We ran PET-OMat-S (machine-learned potential) on Ti4FeAl5 (space group #123) and found that its formation energy is -0.39 eV/atom.

We ran r²SCAN+D3(BJ) on CaGe2 (space group #136) (remark: doubtful: it includes the strain energy of another functional's geometry) and found that its formation energy is 0.07 eV/atom.

When theta-Ni2Si (space group #194) is calculated with SevenNet-0 (machine-learned potential), the formation energy is -0.51 eV/atom. In experiments on Ni2Si (orthorhombic, Pnma), the formation enthalpy is -0.493 eV/atom (298 K).

When MnRuCo3Ni3 (space group #38) is calculated with r2SCAN (remark: doubtful: it includes the strain energy of another functional's geometry), the formation energy is 0.02 eV/atom.